CsInVCl6 (P312) (spins up-down-up-down) was studied in DFT (LDA), where its largest atomic spin magnetic moment equals 2.564 Bohr magnetons and its energy with respect to the calculation started from parallel spins equals 0.008 meV per V atom.